Formula & Symmetry & Case & Method & Remark & Result \\
\hline
α-Al$_{2}$O$_{3}$ & R-3c & Zr$_{\mathrm{Al}}$–La$_{\mathrm{Al}}$ pair, charge 0, spin 1/2, about C3 symmetry, nucleus: Al with 6 O at 1.84 to 2.01 Å, 3.56 Å from the atom with the most spin, mean of 3 alike & HSE06 & - & ²⁷Al C$_{Q}$ -4.51 MHz; EFG asymmetry (V$_{xx}$ − V$_{yy}$)/V$_{zz}$ 0.64; integrated spin magnetization in the atom's Voronoi volume 0.001 electrons; p-orbital spin population in the atom's PAW sphere 0.001 electrons \\
wurtzite AlN & P63mc & Mg on Al's site next to S on N's site, charge +1, spin 1/2, about Cs symmetry, nucleus: Al with 4 N at 1.87 to 1.90 Å, 1.9 Å from the atom with the most spin, mean of 2 alike & DD-PBE0 on HSE06 geometries & the sign means little, as η is near 1 & ²⁷Al C$_{Q}$ 4.33 MHz \\